Task: estimate the rSCAN result for a neutral vacant Sb site in GaSb (P4_2/mnm) (32 atoms per supercell).
Answer: calculated energy of the lowest unoccupied state relative to the highest occupied state 0.000 eV

Q: What does DFT (r2SCAN) give for Sc substituting for Y in La2YSnN (P2/m) (1 out of 6)?
A: The a-axis length is 4.753 Å, the cell length b is 5.137 Å, the c-axis lattice parameter is 5.132 Å, the doped-site bond distance d_avg, averaged over the 2 nearest neighbours is 2.225 Å and the change in cell volume per atom is -0.689 %.

Q: What does rMGGAC give for TaTe4Cl (C2/c)?
A: The hole eff. mass (directional harmonic avg.) is 0.640 m0.

Task: estimate the hybrid DFT (HSE06) result for RhCoPt2(11-20) surface (R-3m) (film 5.4 angstroms in thickness).
Answer: calculated E_gap 0.00 eV

Task: estimate the DFT (r2SCAN) result for Hf2In (P2_1/m).
Answer: θ_D from elastic constants 250.6 K

Q: What does hybrid DFT (HSE06) give for the (100) surface of FePdNi (I4mm) (6.5 Å film)?
A: The density of electronic states g(E) within roughly 0.2 eV on either side of the Fermi level is 0.305 states/eV per atom and the spin polarization around the Fermi energy is -25.20 %.

Q: What does SG4 give for Sr4BiP2 (I-42d)?
A: The density of electronic states g(E) within roughly 0.4 eV on either side of the Fermi level is 0.755 states/eV per atom.

Q: What does vdW-DF3-opt2 give for rock-salt InP?
A: The density of electronic states g(E) within roughly 0.4 eV on either side of the Fermi level is 0.527 states/eV per atom.

Q: What does DFT-PBEsol give for Ir4Sn3Pb (Imm2)?
A: The volume per atom is 19.5 Å³/atom.

Q: What does DFT (r2SCAN) give for alpha-FeSO4 (Cmcm)?
A: The largest single-site spin moment (m_max) is 3.538 μ_B.
Experiment gives it an ordered moment of 4.1 μB (orthorhombic, for Fe, 4.2 K).

Task: estimate the r²SCAN+rVV10 result for Ir substituting for Pb in pyrite-type PbO2 (Pa-3) (1 in 8) (remark: doubtful: the moment doesn't fit the electron count, so bands are partly filled on this k-mesh).
Answer: cell spin magnetic moment 1.469 μ_B and largest single-site spin moment (m_max) 0.766 μ_B

Q: What does hybrid DFT (HSE06) give for BaRhCu2(11-20) surface (R3m) (film 8.6 angstroms in thickness)?
A: The calculated E_gap is 0.00 eV.